We ran HISS on interstitial H in amorphous In2O3 (in cells of 150 atoms) (averaged over sites) (remark: a learned potential made the glass; not checked against measurements; leaves out levels buried in the valence band, so may be too shallow; some of its traps are shallow in r2SCAN, and may ionise in a larger cell) and found that its EKS − E_CBM of the filled defect level, charge -1, hydroxyl plus two trapped electrons is -0.84 eV.
When missing oxygen atom in amorphous In-W oxide with an In-to-W atomic ratio of 5:1 (mean value for 7 oxygen sites, each 4-fold coordinated by indium) is calculated with HSE06 (remark: a learned potential made the glass; probably too shallow; leaves out levels buried in the valence band), the position of the filled Kohn-Sham defect state relative to the CBM, q = 0 is -1.66 eV.
We ran DD-PBE0 on substitutional hydrogen on an oxygen site (H_O) in amorphous SnO₂ (averaged over sites) (remark: a learned potential made the glass; not checked against measurements; leaves out levels buried in the valence band, so may be too shallow; some of its traps are shallow in r2SCAN, and may ionise in a larger cell) and found that its position of the filled Kohn-Sham defect state relative to the CBM, q = -1 is -1.36 eV.